DFT results

formula	case	method	remark	¹⁷O QCC (C_Q) [MHz]
InGaZnO4 (amorphous, quench rate = 3 K/ps)	O atom (bonded to 1 In, 1 Ga and 1 Zn; 3.39 Å from the defect) at interstitial H (charge +1; as a hydroxyl; nearest metals Zn at 2.3 Å, In at 2.7 Å, In at 2.7 Å, In at 2.8 Å and Zn at 3.0 Å)	LAK on r2SCAN geometries	such values missed their lab check; a learned potential made the glass; the sign means little, as η is near 1	-2.58